Computed values

SnSi$_7$C$_8$ [P3m1]
functional: PBEsol
hole effective mass (harmonic mean over directions): 0.616 mₑ

Li$_9$P$_2$N [R$\bar{3}$m], -1.5% biaxial strain parallel to (10$\bar{1}$0)
functional: GLLB-SC
hole effective mass (harmonic mean over directions): 1.099 mₑ

ZnSnO2 [P4mm]
functional: r2SCAN+D3(BJ)
hole effective mass (harmonic mean over directions): 1.605 mₑ

LiCuGa$_2$Se$_4$ [I$\bar{4}$]
functional: r2SCAN
hole effective mass (harmonic mean over directions): 0.469 mₑ

Al$_2$B$_2$N$_3$As [Pmm2], under 8 GPa
functional: mBJ
hole effective mass (harmonic mean over directions): 0.566 mₑ

Ga$_4$Te$_2$SeS [P3m1]
functional: PBE+D3(BJ)
remark: doubtful: the gap is so narrow that the bands may be inverted
hole effective mass (harmonic mean over directions): 0.258 mₑ

ScPb$_2$NbO$_6$ [Pmm2], -2% biaxial strain parallel to (010)
functional: PBEsol
hole effective mass (harmonic mean over directions): 0.482 mₑ
ΔE vs. the undeformed cell: 8.780 meV atom⁻¹
average of the two in-plane principal stresses (tension taken as positive): -5.109 GPa

La$_2$ScAlO$_6$ [P4/mmm]
functional: vdW-DF
hole effective mass (harmonic mean over directions): 0.781 mₑ

ilmenite-type MgSnO$_3$, under 2.5 GPa
functional: r2SCAN
hole effective mass (harmonic mean over directions): 1.863 mₑ

SiC [P3m1], uniaxially strained by +2% along [0001]
functional: GFN1-xTB (tight binding)
hole effective mass (harmonic mean over directions): 0.909 mₑ
ΔE vs. the undeformed cell: 5.866 meV atom⁻¹
uniaxial stress σ (positive in tension): 8.240 GPa
expt.: unstrained SiC (phase not stated): hole mass 1 m_e (mean value)

YAlTaNbO$_8$ [P2]
functional: PBEsol
hole effective mass (harmonic mean over directions): 1.895 mₑ

MgTiO$_3$ [P4mm]
functional: revPBE
remark: doubtful
hole effective mass (harmonic mean over directions): 1.444 mₑ

ZrSi$_2$O$_6$ [C222]
functional: r2SCAN
remark: doubtful
hole effective mass (harmonic mean over directions): 1.914 mₑ

pyrite-type SnO$_2$, under 4 GPa
functional: PBE
remark: doubtful
hole effective mass (harmonic mean over directions): 2.219 mₑ

chalcopyrite CuBS$_2$, +1.2% biaxial strain parallel to (001)
functional: LDA
hole effective mass (harmonic mean over directions): 0.593 mₑ

TiSi$_2$O$_6$ [C2]
functional: rev-vdW-DF2
remark: doubtful
hole effective mass (harmonic mean over directions): 2.943 mₑ

BeLu$_2$P$_2$S [P$\bar{6}$m2]
functional: PBE
hole effective mass (harmonic mean over directions): 0.398 mₑ

perovskite KNiF$_3$, uniaxial strain ∥ [110]: +2.4%, transverse dimensions constant
functional: PBE+U
remark: doubtful
hole effective mass (harmonic mean over directions): 6.206 mₑ

InTe, sheet
functional: PBEsol+D3(BJ)
remark: doubtful
hole effective mass (harmonic mean over directions): 5.179 mₑ

YbMg$_2$SbBi [P3m1], uniaxial strain ∥ [0001]: -2.25%, transverse dimensions constant
functional: SCAN
remark: 4f levels left out
hole effective mass (harmonic mean over directions): 0.195 mₑ
ΔE vs. the undeformed cell: 3.171 meV atom⁻¹
uniaxial stress σ (positive in tension): -1.687 GPa

Ag$_2$Ta$_4$O$_{11}$ [R$\bar{3}$c]
functional: PBEsol
hole effective mass (harmonic mean over directions): 1.918 mₑ

BaFe2TiO6 [R3]
functional: PBE+U
remark: doubtful
hole effective mass (harmonic mean over directions): 1.556 mₑ

MgCdIn$_4$S$_8$ [F$\bar{4}$3m]
functional: r2SCAN
hole effective mass (harmonic mean over directions): 1.131 mₑ

vacancy-ordered double perovskite Cs$_2$TeCl$_6$, uniaxially strained by -2.4% along [110]
functional: LDA
remark: doubtful
hole effective mass (harmonic mean over directions): 2.365 mₑ

AuScSn$_2$O$_6$ [Pmm2], under 2.5 GPa
functional: PBE
remark: doubtful
hole effective mass (harmonic mean over directions): 2.162 mₑ

Sn$_2$SSe$_3$ [C2]
functional: LAK
hole effective mass (harmonic mean over directions): 0.528 mₑ

H$_2$Mg$_2$SiO$_5$ [Imm2], -1% biaxial strain parallel to (001)
functional: PBEsol
hole effective mass (harmonic mean over directions): 5.851 mₑ
ΔE vs. the undeformed cell: 1.217 meV atom⁻¹
average of the two in-plane principal stresses (tension taken as positive): -1.490 GPa

Ge$_2$SbScTe$_5$ [P3m1]
functional: rev-vdW-DF2
hole effective mass (harmonic mean over directions): 0.121 mₑ

hexagonal La$_2$O$_3$, -1.5% biaxial strain parallel to (0001)
functional: PBE
remark: doubtful
hole effective mass (harmonic mean over directions): 1.315 mₑ

Ba$_2$ZrPbO$_6$ [P4/mmm], -3% biaxial strain parallel to (001)
functional: PBEsol
remark: doubtful: the gap is so narrow that the bands may be inverted
hole effective mass (harmonic mean over directions): 1.401 mₑ

MgZn4Se3Te2 [R3m], on the lattice of MgCd4Se3Te2
functional: PBEsol
remark: doubtful: the gap is so narrow that the bands may be inverted
hole effective mass (harmonic mean over directions): 0.176 mₑ

Mg$_2$Sn$_2$S$_3$Se [Pm]
functional: LDA
hole effective mass (harmonic mean over directions): 0.299 mₑ